DFT results

According to r2SCAN, silicon-doped tetragonal-phase Hf₀.₅Zr₀.₅O₂ (P42/nmc), doping level 6.25% of cation sites (lattice-matched to the polar phase's (001) plane under -2% biaxial strain, own minimum-energy orientation, cation disorder from a single Hf₁₅Zr₁₅Si₂O₆₄ SQS) (remark: the same calculation in r2SCAN+rVV10 missed its lab check; the tetragonal cell is distorted, and is tetragonal only on average) has a direction-averaged clamped-strain static permittivity of 25.1, a through-thickness static dielectric constant κ at constant strain, for a film with its fourfold axis along the normal of 20.6, a smallest principal value of εr^S (static) of 20.3, an intermediate principal value of the clamped static dielectric tensor of 24.4 and an ε_max^S (static, largest principal value) of 30.5.